{"compound": "wurtzite AlN", "space_group": "P63mc", "system": "Sc on Al's site next to interstitial H, net spin 0 μB at charge +1 and 1 μB at charge 0, in a metastable form at charge 0", "method": "HISS", "remark": "one charge is never the lowest (negative U); this method missed its lab check", "(0/1+) charge transition level above the VBM [eV]": 5.34, "(0/1+) charge transition level below the CBM [eV]": 1.28}